ordered In0.25Ga0.75As0.5Sb0.5 (P3m1, #156) | DFT (PBEsol) (remark: doubtful: it includes the strain energy of another functional's geometry) | ΔH_mix relative to Ga2AsSb (P3m1) and In2AsSb (P3m1): 35.49 meV atom⁻¹